DFT results

B3LYP-D4/C-PCM gives the first transition state in the aqueous cleavage of the Hf-N bond of Hf(OH)3-NH2 (a cluster model of the oxidised surface of a nitride of Hf) by F⁻ (3 further explicit waters, etchant at 1 mol/L, a path on which the metal first binds the new group; at this point: Hf-F forms) a d(Hf–N) for the bond to the leaving group of 2.398 angstrom, an imaginary frequency magnitude of 98 cm⁻¹, a forming Hf–F bond distance of 2.835 angstrom and an angle θ between the incipient bond and the bond to the leaving group (LG) of 65 degrees. collision-limit rate theory on ωB97M-V//ωB97X-D3(BJ) predicts that the gas-phase formation of TaHCl4 and BH2Cl from TaCl5 and BH3 via ligand exchange (remark: not checked against measurements; no saddle was found, and the real rate may be far lower) has a common logarithm of an upper bound on the high-pressure-limit reaction probability per collision at 100 °C of -1.2, a common logarithm of an upper bound on the high-pressure-limit reaction probability per collision at 200 °C of -0.7, a common logarithm of an upper bound on the high-pressure-limit reaction probability per collision at 300 °C of -0.5 and a common logarithm of an upper bound on the high-pressure-limit reaction probability per collision at 400 °C of -0.3. ωB97X-D3(BJ) predicts that gaseous SiCl2BrI (name: bromodichloroiodosilane) has an angle subtended at Si by Cl and I of 110 degrees. optB88-vdW//rev-vdW-DF2 gives the reaction Mo(CH2CHCHCH2)2* → Mo(CH2CHCHCH2)(CH2CHCCH2)* + H* on Mo(110) (remark: this method puts whole depositions too far uphill) a reaction energy E_rxn, non-interacting separate adsorbates of -0.28 eV. r2SCAN on r2SCAN+rVV10 geometries gives a C atom (in C14H17Ru; bonded to H, 2 C and Ru; one of 4 alike) of reacted Ru(EtCp)2 (split into C14H17Ru (on Ir) and H (on Ir)) on adsorbate-free Ir(111) (adsorbed at an areal density of 0.98/nm²) (remark: other products may be lower; a charge-transfer final state, so the main line may lie higher) a Q_Bader of C (final state, incl. core-hole charge) of -1.24 e and an extra electrons in the adsorbate's Bader volumes with the core hole relative to the ground state (overestimate of charge transfer) of 0.86. ωB97M-V/SMD//B3LYP-D4 with 12 explicit outer waters predicts that aqueous [In(C2O4)(H2O)4]⁺ (octahedral, singlet, ligand bound by 2 carboxyl O; ligand, in any protonation state: oxalate) has a Σq_IAO(outer H2O) of 0.49 e. harmonic transition-state theory on optB88-vdW//rev-vdW-DF2 gives CH3CCHC(CH2)O* → CH3CCHCCH2* + O* on the Si-terminated NiSi2(111) surface (remark: the same calculation in rev-vdW-DF2 missed its lab check on barriers; the barrier may be too low, as DFT didn't follow the whole path) a base-10 logarithm of the forward reaction rate constant in s⁻¹ at 200 °C of 5.0, a base-10 logarithm of the forward reaction rate constant in s⁻¹ at 300 °C of 6.5, a base-10 logarithm of the forward reaction rate constant in s⁻¹ at 400 °C of 7.6 and a log10 of the reverse rate constant in s⁻¹ at 300 °C, per site at unit coverages of 5.8. r2SCAN on r2SCAN+rVV10 geometries gives a C atom (bonded to O and W; one of 6 alike) of intact adsorbed W(CO)6 on bare α-Al2O3(0001) (coverage 0.73 per nm²) a spread of the C 1s initial-state shifts across like atoms (highest minus lowest) of 0.23 eV. HSE06-D3(BJ)//r2SCAN+rVV10 predicts that the etch step (*O)Si(OH)3 + H3PO4(g) → *OH + Si(OH)3(OPO(OH)2)(g) (H3PO4 breaking the last Si-O back bond; once the site has reacted with 2 H2O) on OH-functionalized amorphous SiO2 at 4.1 OH/nm² (reacting Si initially has O nearest neighbors at 1.61, 1.61, 1.63 and 1.65 Å and loses its bond to the one at 1.63 Å, 1.45 nm² cell) (remark: not checked against measurements; one patch of a glass that a learned potential made; one site of one small amorphous model; the surface is metastable, as it has a lower form) has an adsorption energy of the pre-reaction complex (negative if exothermic) of -1.60 eV, a ΔE_rxn with reactants and products at infinite separation of 0.47 eV, an energy of the adsorbed products relative to the separated reactants of -0.79 eV and a desorption energy of the gas-phase product of 1.25 eV. PW6B95-D3(BJ)//ωB97X-D3(BJ) predicts that the gas-phase formation of SiHCl2I and AlClI2 from SiHCl3 and AlI3 via ligand exchange (remark: not checked against measurements) has an enthalpy of activation at 298 K (singlet pathway, from separated reactants) of 45.1 kJ mol⁻¹. r2SCAN-D4//ωB97X-D3(BJ) predicts that the gas-phase dissociative electron attachment e⁻ + WFCl3 → WCl3 + F⁻ (remark: not checked against measurements) has a thermochemical threshold Eth(0 K) of 1.96 eV. ωB97M-V/SMD//B3LYP-D4 gives the first transition state in the aqueous cleavage of the Ge-N bond of Ge(OH)3-NHGe(OH)3 (a cluster model of the oxidised surface of a nitride of Ge) by HCl (3 further explicit waters, etchant at 1 mol/L, its parts already together, associative path; at this point: Ge-Cl forms) a Ge-N WBO (bond to leaving group) of 0.62, a partial charge on the central Ge from IAO population analysis of 1.68 e, a charge of the departing N atom in the intrinsic atomic orbital basis of -0.89 e and a WBI of the forming Ge–Cl bond of 0.26. r2SCAN ΔSCF predicts that an In atom (with a share of the trapped electrons; neighbours O at 2.14, 2.18, 2.32, 2.33 and 2.36 Å; nearest metal Ga at 2.64 Å; 5.54 Å from the defect) at an O vacancy holding one H (charge -1; as H on metal; the missing O was bonded to 2 In and 1 Ga; nearest metals In at 1.8 Å, In at 2.2 Å, Ga at 2.9 Å, Ga at 3.2 Å and Ga at 3.2 Å) in amorphous In-Ga oxide (In:Ga = 2:1) (remark: not checked against measurements; a learned potential made the glass; it may ionize in a larger cell; metals trap two of the electrons, and in HSE06 such forms are almost never as stable as charge +1; without the cell's charged background, about 0.2 eV higher per unit of positive charge) has an In 3d binding energy relative to the average for indium in the defect-free film of -0.63 eV. RPBE//rev-vdW-DF2 gives the reaction SiCl* → Cl* + Si* on Sc/Si-terminated ScSi(010) (axes c < a < b) (remark: a bond is so stretched that an adsorbate may be little more than its pieces; the top lies below the separated reactants or products) an ETS − EIS, with the adsorbed reactant as initial state of -0.04 eV. ωB97M-V with measured sublimation enthalpies and rev-vdW-DF2's formation energy of the solid predicts that the reaction Mo(C6H6)2(g) + 2 SiH2I2(g) → MoSi2(s) + 2 C6H6(g) + 4 HI(g) (remark: this method missed its lab check) has a reaction enthalpy ΔH at T = 298 K of -1.34 eV. r2SCAN ΔSCF on r2SCAN+rVV10 geometries gives a Si atom (in C3H9Si; bonded to 3 C, and to N of the surface) of reacted SiMe3Cl (split into C3H9Si (on Al and N) and Cl (on Al)) on bare AlN(10-10) (coverage 1.08 per nm²) (remark: not checked against measurements; other products may be lower) a Si 2p3/2 XPS chemical shift vs. Si bonded to 3 C and one Cl in gas-phase TMCS of -1.07 eV, an initial-state part of the Si 2p3/2 shift (relative to Si bonded to 3 C and Cl in gaseous SiMe3Cl) of 0.22 eV and a final-state (screening) part of the Si 2p3/2 shift (relative to Si bonded to 3 C and Cl in gaseous SiMe3Cl) of -1.29 eV. ωB97M-V//ωB97X-D3(BJ) gives the gas-phase dissociative electron attachment e⁻ + AcOnBu → CH3C(O)OCH2⁻ + nPr (parent molecule: butyl acetate) (remark: not checked against measurements) a thermochemical threshold Eth(0 K) of 3.20 eV. PBEsol predicts that a single Co adatom on monolayer h-BN (remark: the same calculation in r2SCAN+rVV10 missed its lab check on barriers) has a lowest hopping diffusion barrier of 0.264 eV. r2SCAN with HSE06 band edges gives a zinc dopant on an yttrium site in YAl3N4 [Cm] (atomically ordered alloy, growth limit most favourable to defect formation, zinc and yttrium chemical potentials of 0 and -2.89 eV, respectively, measured from the elements) (remark: the host itself is unstable; the chemical potentials are unsure; not checked against measurements) a defect formation energy ΔHD,q (q = +1, EF = EV) of -0.90 eV, a defect formation energy ΔHD,q (q = 0, EF = EV) of -0.14 eV, a defect formation energy ΔHD,q (q = -1, EF = EV) of 1.25 eV and a defect formation enthalpy with the Fermi energy at midgap of -0.61 eV. HSE06 on r2SCAN geometries predicts that an O atom (bonded to 1 In and 3 Zn; 3.31 Å from the defect) at an O vacancy holding one H (charge +1; as H on metal; the missing O was bonded to 1 In and 4 Zn; nearest metals Zn at 1.8 Å, Zn at 2.2 Å, In at 2.2 Å, Zn at 2.6 Å and Zn at 2.7 Å) in indium zinc oxide (amorphous, 1 In per 5 Zn) (remark: such values missed their lab check; a learned potential made the glass; the sign means little, as η is near 1) has a ¹⁷O quadrupolar coupling constant C_Q of -1.88 MHz. PBEsol gives antipolar o-ZrO2 (Pbca) with 3.12% Mg cation substitution compensated by 1.56% vacancies on the O sublattice (Zr31MgO63 SQS supercell, one configuration, matched to the polar phase's (111) plane at -3% biaxial strain, own lowest-energy orientation) (remark: not checked against measurements) a min(apc, bpc, cpc) of 4.980 angstrom, an intermediate-length cell edge in the pseudocubic setting of 5.036 angstrom and a longest pseudocubic axis of 5.184 angstrom. HSE06 on r2SCAN geometries predicts that an O atom (bonded to 1 In and 2 Ga; 2.63 Å from the defect) at interstitial H (charge -1; as H on metal; nearest metals Ga at 1.6 Å, In at 2.5 Å, In at 2.7 Å, Ga at 3.2 Å and Ga at 3.3 Å) in amorphous In-Ga-Zn oxide (In:Ga:Zn = 3:2:1) (remark: such values missed their lab check; a learned potential made the glass; usually not the lowest form at this charge; includes a lasting rearrangement of the glass) has a ¹⁷O quadrupolar coupling constant C_Q of 4.90 MHz. PBEsol + Boltzmann transport with a constant mean free path predicts that SrPtAs [P63/mmc] (at the r2SCAN equilibrium geometry) (remark: the same calculation in r2SCAN missed its lab check; so anisotropic that a polycrystal's value can lie far from the mean) has an apparent charge-carrier density from the modulus of the mean Hall constant at 295 K of 1.31 ×10²² cm⁻³ and a Hall mobility per nm of mean free path at 295 K of 3.19 cm²/(V s). LAK ΔSCF on r2SCAN geometries gives a Ga atom (neighbours O at 1.88, 1.88, 1.93 and 1.97 Å; H at 1.69 Å; nearest metal Ga at 2.79 Å; 1.69 Å from the defect) at interstitial H (charge -1; as H on metal; nearest metals Ga at 1.7 Å, Ga at 1.8 Å, Ga at 2.3 Å, Ga at 2.8 Å and In at 3.3 Å) in indium gallium oxide (amorphous, 1 In per 5 Ga) (remark: not checked against measurements; a learned potential made the glass; usually not the lowest form at this charge; without the cell's charged background, about 0.2 eV higher per unit of positive charge) a Ga 2p binding energy relative to the average for gallium in the defect-free film of -0.44 eV. optB88-vdW//rev-vdW-DF2 gives the reaction Al(CH3CH(CH2)CH3)(dmap)* → Al(CH3CH(CH2)CH3)* + dmap* on Al-terminated θ-CuAl2(001) (dmap: 1-dimethylamino-2-propoxide) (remark: the same calculation in rev-vdW-DF2 missed its lab check; DFT didn't follow the whole path) an ETS − EIS, with the adsorbed reactant as initial state of 1.03 eV. PBEsol predicts that a free-standing 1.27 nm thick (100) film of CoAl [Pm-3m] (9 atomic layers, both faces Al-terminated, 300 K, current along [010], by projection on atomic spheres) has a layer-resolved ballistic conductance fraction (layer 1 from the top, Al plane) of 3.0 %, a layer-resolved ballistic conductance fraction (layer 2 from the top, Co plane) of 27.0 %, a layer-resolved ballistic conductance fraction (layer 3 from the top, Al plane) of 1.1 %, a layer-resolved ballistic conductance fraction (layer 4 from the top, Co plane) of 18.5 % and a layer-resolved ballistic conductance fraction (layer 5 from the top, Al plane) of 0.8 %. detailed balance with unit sticking on r2SCAN+rVV10//rev-vdW-DF2 gives CO adsorbed on Si-terminated PtSi(011) (axes b < a < c) (remark: the same calculation in rev-vdW-DF2 missed its lab check on binding energies) a log10 k_des (s⁻¹) at 200 °C of 7.7, a log10 k_des (s⁻¹) at 300 °C of 9.0 and a log10 k_des (s⁻¹) at 400 °C of 9.9. DD-PBE0 on HSE06 geometries predicts that a gold interstitial defect in beta-trisilicon tetranitride [P63/m] (charge 0, spin 1/2, about C3h symmetry, nucleus: Au with 9 N at 2.54 to 2.88 Å and 3 Si at 2.70 Å, part of the defect and with the most spin) has a spin density integrated over the atom's Voronoi cell of 0.445 electrons. HSE06 gives interstitial chromium within the layer of free-standing single-layer 2H-MoTe2 (remark: such sites, shapes and spins missed their lab check) a dNN(Cr–Mo), q = 0 of 2.43 angstrom, a Bader charge of Cr for the defect in charge state 0 of 0.60 e, a dNN(Cr–Mo), q = -1 of 2.43 angstrom, a Bader charge of Cr for the defect in charge state -1 of 0.59 e, a dNN(Cr–Te), q = -2 of 2.61 angstrom and a Bader charge of Cr for the defect in charge state -2 of 0.78 e. r2SCAN+rVV10 gives Cu4 cluster adsorbed on clean TaC(100) (unreacted with the surface) (remark: this method missed its lab check) an energy of the heaped or upright form less the flat-lying form of 0.68 eV. r²SCAN predicts that Cu at the grain boundary of a Σ7 (321)[-111] symmetric tilt bicrystal of fcc Al (solute coverage 0.84 atoms/nm²) (remark: this method missed its lab check) has an E_seg at the most stable site (reference: most stable site in bulk Al, negative = bound) of -0.45 eV. PBEsol on r2SCAN geometries predicts that vacancy-mediated migration of nickel in CoSi2 (cobalt disilicide) [Fm-3m] (on the Co sublattice, in a pair with one Co vacancy) (remark: the same calculation in r2SCAN missed its lab check; an upper bound) has an extrinsic diffusion activation energy (fixed vacancy concentration) of 2.64 eV.